Computed values

A surface Ge atom (bonded to 4 Ge; 1.6 Å below the surface's top heavy atom; one of 8 alike) of clean Ge(100)-p(2×2) with buckled dimers was studied in r²SCAN+rVV10, where its shortest Ge-Ge bond distance equals 2.44 Å and its Ge-Ge bond length (max) equals 2.53 Å.